First-principles data

TM predicts that a (11-20) slab of ruthenium trioxide (RuO3) in P6322 (11.8 Å thick film) has a density of states N(E) averaged over approximately E_F ± 0.2 eV of 0.468 states/eV per atom.
HSE12 predicts that a film with its surfaces parallel to the (10-10) planes of MoVSi (roughly 12 angstroms thick, using the ordered phase's crystallographic axes) has a density of states N(E) averaged over approximately E_F ± 0.2 eV of 0.419 states/eV per atom.
DFT (PBEsol) predicts that SnVNbTi in F-43m has a density of states N(E) averaged over approximately E_F ± 0.2 eV of 0.513 states/eV per atom, a mean magnitude of the group velocity on the Fermi surface of 2.300 10⁵ m/s, an electron spin polarization in an energy window around E_F of -17.76 %, an isotropic shear modulus μ (Hill approximation) of 46.50 GPa, a VRH-averaged elastic modulus E of 126.5 GPa and a stiffness matrix element C11 of 192.2 GPa.
DFT-LDA predicts that Al2GaNi4Y (11-20) in R-3m (4.0 Å thick film) has a density of states N(E) averaged over approximately E_F ± 0.2 eV of 0.731 states/eV per atom.
DFT (PBEsol) gives a (110) film of Zr2PdAl (about 11 Å thick, with Si for the outermost Al) a density of states N(E) averaged over approximately E_F ± 0.2 eV of 0.828 states/eV per atom.
DFT (PBEsol) predicts that NiCaSb2 (1 0 0) in P4/nmm (4.3 Å thick film) (remark: doubtful) has a density of states N(E) averaged over approximately E_F ± 0.2 eV of 0.570 states/eV per atom.
N12 predicts that CoHoGe2 (0 0 1) in Cmcm (4.1 Å thick film) has a density of states N(E) averaged over approximately E_F ± 0.2 eV of 1.481 states/eV per atom, an electron spin polarization in an energy window around E_F of -47.31 % and a maximum local spin moment of 3.291 μ_B.
r2SCAN+D3(BJ)-ATM gives MoTiSi (0 0 1) in Pnma (8.0 Å thick film) a density of states N(E) averaged over approximately E_F ± 0.2 eV of 0.575 states/eV per atom.